adsorbed Au monomer at a type-B step (triangular microfacet) on Re(0001) by transition-state theory on RPBE with r2SCAN+rVV10's prefactor (remark: the same calculation in r2SCAN+rVV10 missed its lab check on barriers; only a scale, as the barrier is under 3 kT) → rate per path of hopping on the terrace (400 °C) 1.1e+11 s⁻¹
adsorbed Mg monomer at a type-B step (triangular microfacet) on Au(111) by transition-state theory on RPBE with r2SCAN+rVV10's prefactor (remark: the same calculation in r2SCAN+rVV10 missed its lab check on barriers) → rate per path of hopping on the terrace (25 °C) 4.2e+10 s⁻¹, rate per path of hopping on the terrace (100 °C) 9.1e+10 s⁻¹
isolated Bi adatom at the A step of stepped Hf(0001) (square microfacet) by transition-state theory on RPBE with PBEsol's prefactor (remark: the same calculation in r2SCAN+rVV10 missed its lab check on barriers; the slab's magnetism may be an artefact; only a scale, as the barrier is under 3 kT) → rate per path of hopping on the terrace (250 °C) 9e+10 s⁻¹, rate per path of hopping on the terrace (400 °C) 1.5e+11 s⁻¹
one adsorbed Cu atom at a B-type step (triangular microfacet) of Cu(111) with an alternating Cu–Ru step edge by transition-state theory on r2SCAN+rVV10 with PBEsol's prefactor (remark: this method missed its lab check on barriers; the added element's arrangement is assumed; only a scale, as the barrier is under 3 kT) → rate per path of hopping on the terrace (25 °C) 1.7e+11 s⁻¹, rate per path of hopping on the terrace (100 °C) 2.8e+11 s⁻¹, rate per path of hopping on the terrace (250 °C) 4.8e+11 s⁻¹, rate per path of hopping on the terrace (400 °C) 6.5e+11 s⁻¹
isolated Mg adatom at the A step of stepped Ru(0001) (square microfacet) by transition-state theory on PBEsol (remark: the same calculation in r2SCAN+rVV10 missed its lab check on barriers; only a scale, as the barrier is under 3 kT) → rate per path of hopping on the terrace (25 °C) 2e+11 s⁻¹, rate per path of hopping on the terrace (100 °C) 3.3e+11 s⁻¹, rate per path of hopping on the terrace (250 °C) 5.8e+11 s⁻¹, rate per path of hopping on the terrace (400 °C) 7.9e+11 s⁻¹
isolated Sn adatom at the A step of stepped Rh(111) (square microfacet) by transition-state theory on r2SCAN+rVV10 with PBEsol's prefactor (remark: this method missed its lab check on barriers; the slab's magnetism may be an artefact; only a scale, as the barrier is under 3 kT) → rate per path of hopping on the terrace (250 °C) 8.7e+10 s⁻¹, rate per path of hopping on the terrace (400 °C) 1.6e+11 s⁻¹
adsorbed In monomer at a type-B step (triangular microfacet) on Ir(111) by transition-state theory on RPBE with r2SCAN+rVV10's prefactor (remark: the same calculation in r2SCAN+rVV10 missed its lab check on barriers; only a scale, as the barrier is under 3 kT) → rate per path of hopping on the terrace (25 °C) 2.4e+11 s⁻¹, rate per path of hopping on the terrace (100 °C) 3.3e+11 s⁻¹, rate per path of hopping on the terrace (250 °C) 4.8e+11 s⁻¹, rate per path of hopping on the terrace (400 °C) 5.9e+11 s⁻¹
adsorbed Ni monomer at a type-B step (triangular microfacet) on Al(111) by transition-state theory on r2SCAN+rVV10 (remark: this method missed its lab check on barriers; the adatom is metastable, as it's lower once it enters or rearranges the surface; only a scale, as the barrier is under 3 kT) → rate per path of hopping on the terrace (400 °C) 3.3e+11 s⁻¹
isolated Sn adatom at the A step of stepped Ag(111) (square microfacet) by transition-state theory on r2SCAN+rVV10 (remark: this method missed its lab check on barriers; only a scale, as the barrier is under 3 kT) → rate per path of hopping on the terrace (25 °C) 1.3e+11 s⁻¹, rate per path of hopping on the terrace (100 °C) 2.2e+11 s⁻¹, rate per path of hopping on the terrace (250 °C) 3.7e+11 s⁻¹, rate per path of hopping on the terrace (400 °C) 5e+11 s⁻¹
a single Mn adatom at an A step (with a square microfacet) of Pd(111) by transition-state theory on r2SCAN+rVV10 with PBEsol's prefactor (remark: this method missed its lab check on barriers; the slab's magnetism may be an artefact; only a scale, as the barrier is under 3 kT) → rate per path of hopping on the terrace (250 °C) 2.4e+11 s⁻¹, rate per path of hopping on the terrace (400 °C) 4e+11 s⁻¹